Calculated properties

[PBEsol] Mg3Pt12Ge in P4/mmm: lattice constant a = 3.903 Å, lattice constant c = 15.69 Å
[r2SCAN] Rb2CdCl2Br2 in I4/mmm, I replacing Br (IBr), 1 in 10: lattice constant a = 5.259 Å, lattice constant c = 17.07 Å, mean distance from the doped site to its nearest neighbour = 2.921 Å, change in volume per atom = 1.003 %
[r2SCAN] Sr2PtPd3Si4 in C222, Ag replacing Pd (AgPd) (4-fold site), 1 in 9: lattice constant a = 6.056 Å, lattice constant b = 6.059 Å, lattice constant c = 10.14 Å, mean distance from the doped site to its 4 nearest neighbours = 2.561 Å, change in volume per atom = 0.582 %
[r2SCAN] VPtGa in Cmcm, Mo replacing vanadium (Mo_V), 1 in 8: lattice constant a = 4.353 Å, lattice constant b = 7.602 Å, lattice constant c = 5.379 Å, mean distance from the doped site to its 14 nearest neighbours = 2.837 Å, change in volume per atom = 0.395 %
[HSE06] cubic perovskite BaZrO3, Ce replacing Zr (CeZr), 1 in 7: lattice constant a = 4.226 Å, mean distance from the doped site to its 6 nearest neighbours = 2.199 Å, change in volume per atom = 2.333 %
[r2SCAN] In3GaPSb3 in Cm: lattice constant a = 14.64 Å, lattice constant b = 4.445 Å, lattice constant c = 7.725 Å, density = 5.437 g/cm³, mean distance to the nearest neighbour = 2.615 Å, β of the conventional cell = 100.0 °
[r2SCAN] FeNbF6 in Fm-3m, Ta replacing Nb (TaNb), 1 in 4: lattice constant a = 8.019 Å, mean distance from the doped site to its 6 nearest neighbours = 1.927 Å, change in volume per atom = 0.944 %
[r2SCAN] Ca2Mg3Ir in P63/mmc: lattice constant a = 5.922 Å, lattice constant c = 9.184 Å, density = 4.111 g/cm³, mean distance to the nearest neighbour = 2.965 Å, shortest distance between two atoms = 2.797 Å